DFT results

(110) InAu2Y2 surface (No. 127), outermost layer a half layer of In, subsurface Y
functional: r²SCAN
outward relaxation of surface In atoms relative to the slab center: -0.19 Å